Task: estimate the PBEsol + non-self-consistent spin-orbit coupling on rescaled r2SCAN geometries result for an unsupported (0001) film with a thickness of 1.75 nm, made of MoP (P-6m2) (11 atomic layers thick, P-terminated top and bottom, current in the [1-100] direction at 300 K) (remark: not checked against measurements).
Answer: ballistic conductance per width 11.6 G₀/nm, ballistic conductance per cross-sectional area 0.519 ×10¹⁵ S/m², ratio to the bulk's ballistic conductance per area 0.837 and ratio to the bulk's conductivity (at the same constant relaxation time) 0.513